amorphous InGaZnO4 (cooled at 270 K/ps), Ga atom (bonded to 4 O; 3.87 Å from the defect) at an O vacancy holding one H (charge +1; as H on metal; the missing O was bonded to 1 In and 2 Ga; nearest metals Ga at 1.8 Å, Ga at 2.0 Å, In at 2.5 Å, In at 3.2 Å and Zn at 3.2 Å) by HSE06 on r²SCAN geometries (remark: such values missed their lab check; a learned potential made the glass; includes a lasting rearrangement of the glass) → ⁷¹Ga quadrupolar coupling constant C_Q 18.3 MHz